Task: estimate the r²SCAN on r²SCAN+rVV10 geometries result for an O atom (in Cl4HOSi2; bonded to H and Si; accepting an H bond from O, donating an H bond to O) of the adsorbed product of the step O-Si(SiCl3)Cl2* + H2O → O-Si(SiCl3)Cl(OH)* + HCl (earlier: Si2Cl6 binds at O-H and loses Cl as HCl; SiCl3 = trichlorosilyl) on α-cristobalite SiO2(101) slab with single (Q3) silanols at a coverage of 4.9 nm⁻² (coverage 0.61 per nm²) (remark: the product may have lower forms).
Answer: ground-state QTAIM charge of O -1.51 e, Bader charge of O with the core hole (hole charge included) -1.06 e and Bader electrons gained by the adsorbate upon core-hole creation (overestimates the charge transfer) 0.14

Task: estimate the r2SCAN result for Ti on Hf's site next to a vacancy of O in monoclinic HfO2 in P21/c (charge +2, on the O site with 3 Hf at 2.04 to 2.14 Å, atom: O with 1 Ti at 1.90 Å and 2 Hf at 2.18 to 2.19 Å, 1.9 Å from the defect).
Answer: O Bader charge q (ground state) -1.23 e and O Bader charge variation ΔQ with respect to the perfect lattice 0.06 e